DFT results

a bilayer of GaSe-type GaInS2 (S-In-Ga-S from the bottom) on SnSe2 with its upper layer shifted 5/6 of the cell's long diagonal from AbC CbbC stacking (stacking letters from the bottom up, uppercase anions and lowercase cations, common strained lattice, AbC AccA at a shift of 1/3) was studied in r²SCAN+rVV10 (remark: not checked against measurements), where its energy relative to AbC AccA stacking equals 46.29 meV per unit cell, its perpendicular distance between facing atomic planes of neighbouring layers equals 3.520 Å and its ΔV (top vacuum − bottom vacuum) equals 332.6 mV.
Within r²SCAN+rVV10, a bilayer of GaSe-type GaInSe2 (Se-In-Ga-Se from the bottom) on ZrSe2 with its upper layer shifted 1/6 of the cell's long diagonal from AbC CbbC stacking (stacking letters from the bottom up, uppercase anions and lowercase cations, common strained lattice, AbC AccA at a shift of 1/3) (remark: not checked against measurements) is found to have an energy relative to AbC AccA stacking of 47.55 meV per unit cell, a perpendicular distance between facing atomic planes of neighbouring layers of 3.486 Å and a ΔV (top vacuum − bottom vacuum) of 360.1 mV.
a bilayer of GaSe-type GaInSe2 (Se-Ga-In-Se from the bottom) on SnSe2 in AbC CbbC stacking (sites lettered from the bottom, anions in capitals, strained to a common lattice) was studied in optB86b-vdW (remark: not checked against measurements; sensitive to the choice of valence shells), where its energy relative to AbC AccA stacking equals 84.78 meV per unit cell and its perpendicular distance between facing atomic planes of neighbouring layers equals 3.788 Å.
a bilayer of GaSe-type Ga2SSe (Se-Ga-Ga-S from the bottom) on SnS2 in AbC CbbC stacking (stacking order: bottom → top, anions: uppercase, in-plane lattices: strained to match) was studied in HSE06-D3(BJ) on r²SCAN+rVV10 geometries (remark: not checked against measurements; sensitive to the layer spacing, which this method didn't relax), where its energy relative to AbC AccA stacking equals 107.04 meV per unit cell.